First-principles data

formula	system	theory	remark	result
indium phosphide	Re_In center, neutral	PBEsol (partly with r²SCAN force constants) + T-matrix and Boltzmann transport	the same calculation in r2SCAN missed its lab check; from a small supercell, whose images affect the defect strongly	lattice thermal conductivity at 300 K for a defect concentration of 1 × 10¹⁷ cm⁻³ 51.0 W/(m·K); 300 K lattice thermal conductivity at a defect density of 1E18 cm-3 50.3 W/(m·K); lattice thermal conductivity at 300 K for a defect concentration of 1 × 10¹⁹ cm⁻³ 44.6 W/(m·K); lattice thermal conductivity at 300 K for a defect concentration of 1 × 10²⁰ cm⁻³ 27.1 W/(m·K); lattice thermal conductivity κL (300 K, 1e21 defects/cm³) 13.1 W/(m·K)
aluminum nitride	Ca_Al center, net spin 1 μB at charge 0 and 0 μB at charge -1	r²SCAN + one-dimensional multiphonon theory with HSE06 coupling	from an extrapolated curve; near or past the s-wave limit, so it only shows fast capture; depends on where the coupling is taken; such values missed their lab check badly, and real capture can be far faster	direct NMP hole capture cross section, 300 K, charge state -1 3.6e-14 cm²
HCOOH* + Cl* -> HCOO* + HCl* on Mo (111)	-	RPBE//rev-vdW-DF2	freeing the products takes more than this barrier; no saddle, and the path may rise further; a reactant or product has no intact minimum	barrier along the proposed path, relative to the separately adsorbed reactants 1.07 eV
dissociative attachment (e + LuH → Lu + H⁻, gas phase)	-	r²SCAN-D4//ωB97X-D3(BJ)	not checked against measurements; includes a large, rough spin-orbit shift; an atom's spin-orbit lowering may be too small	0 K thermochemical threshold energy 2.23 eV